Computed values

Within PBEsol, Hf1 S8 Zr3 in P-4m2 is found to have a formation energy of -1.39 eV per atom. Hg3 Se1 Te2 in C222 was studied in PET-OMat-S (machine-learned potential), where its formation energy equals -0.17 eV per atom. Within rev-vdW-DF2, Se1 Te7 Ti2 W2 in P3m1 is found to have a formation energy of -0.35 eV per atom. Within PBE+D3, B5 N6 Sb1 in R32 (remark: doubtful: it includes the strain energy of another functional's geometry) is found to have a formation energy of -0.46 eV per atom. Within MS2, Ga1 In3 in Fm-3m (remark: doubtful: it includes the strain energy of another functional's geometry) is found to have a formation energy of 0.05 eV per atom. Within PET-MAD-S 1.6 (machine-learned potential), Al1 B6 N4 P3 in Cm (remark: doubtful: it relaxed to a cell whose proportions differ from the given one's by over 8%) is found to have a formation energy of -0.49 eV per atom. Within r²SCAN, ScTa3Fe8 in P3m1 (spins ferromagnetic) (remark: doubtful: it includes the strain energy of another functional's geometry) is found to have a formation energy of -0.08 eV per atom. NbMoS2Se2 in P-6m2 was studied in r2SCAN+D3(BJ), where its formation energy equals -1.01 eV per atom. Within PBEsol, Ag1 Cu1 I2 in P-4m2 is found to have a formation energy of -0.31 eV per atom. Within r²SCAN, Cl3 I3 Ru2 in Amm2 (remark: doubtful: it includes the strain energy of another functional's geometry) is found to have a formation energy of -0.52 eV per atom. Within PET-OMAD-S (machine-learned potential), C4 Ta2 Ti1 V1 in C2/m is found to have a formation energy of -0.73 eV per atom. Si1 Sn1 in Pmm2 was studied in LDA, where its formation energy equals 0.15 eV per atom. Ga1 Li3 Sr1 Te4 in P-43m was studied in PW91, where its formation energy equals -0.76 eV per atom. Within r²SCAN, As3 Ga5 In1 Sb3 in P3m1 (remark: doubtful: it includes the strain energy of another functional's geometry) is found to have a formation energy of -0.29 eV per atom. Within PBE, Ge1 Ni1 Ru1 Si1 in Pm is found to have a formation energy of -0.38 eV per atom. Within rev-vdW-DF2, S1 Se3 V1 Zr1 in P3m1 is found to have a formation energy of -1.04 eV per atom. Within rVV10, Mo4SeTe7 in P3m1 is found to have a formation energy of -0.22 eV per atom. Ge1 H4 in Cmcm was studied in PBEsol, where its formation energy equals 0.27 eV per atom. MgCo6P4 in P-6m2 was studied in PET-OMat-S (machine-learned potential), where its formation energy equals -0.65 eV per atom. Within MACE-MPA-0 (machine-learned potential), Al1 Cu4 In3 O8 in P2/m is found to have a formation energy of -1.46 eV per atom. Within PBE, C2 Co6 Ti1 Zn1 in P4/mmm (remark: doubtful: it includes the strain energy of another functional's geometry) is found to have a formation energy of -0.16 eV per atom. Within PBE, Si8 V1 W3 in C2/m is found to have a formation energy of -0.32 eV per atom. Within PET-OMAD-S+D3(BJ) (machine-learned potential), Al3 In2 N8 Sc3 in Cm (Cm ordered phase, 67% dissimilar pairs) is found to have a formation energy of -1.20 eV per atom. As1 I1 Zn2 in R3m was studied in WC, where its formation energy equals -0.29 eV per atom.